Calculated properties

[BEEF-vdW] Ge2PtS2Te2 (C2/m), sheet, 3 layers: conduction band minimum below the vacuum level = 5.35 eV
[r²SCAN+rVV10] MnGeS4 (#12), two-dimensional crystal, 1L: net magnetic moment μ = 0.50 μB per atom
[optPBE-vdW] ordered InP0.6Sb0.4 (#5), (100)-oriented surface, 19.4 Å thick film: ionization energy = 4.45 eV
[DFT-PBEsol] chalcopyrite CdSnP2 (I-42d), Mo substituting for Sn, 1 in 8 (remark: doubtful: the moment doesn't fit the electron count, so bands are partly filled on this k-mesh): M_tot per cell = 1.116 μ_B, largest atomic spin magnetic moment = 0.509 μ_B
[HSE06+D3(BJ)] W2Mo3S4Se6 (#8), two-dimensional crystal, 1L: ionization energy = 5.84 eV
[WC] NiSnO3 (#148), (0001)-oriented surface, 9.2 Å thick film: net magnetic moment μ = 0.40 μB per atom
[DFT-r2SCAN] Sc5PS4 (Immm), (001) surface, 9.1 Å film: avg. NN distance r_NN = 2.551 Å, extent of the slab's atomic coordinates along the surface normal = 7.494 Å, minimum atomic pair distance r_min = 2.449 Å
[DFT (LDA)] avogadrite (KBF4) (#62), (010)-oriented surface, 8.2 Å thick film (remark: doubtful: it includes the strain energy of another functional's geometry): surface formation energy = 0.27 J/m²